Simulation summary

r2SCAN+rVV10 predicts that Sc₃Te₂Se₂ in C2/m, #12 has a 46 component of the elastic stiffness tensor in Voigt notation of -6.9 GPa.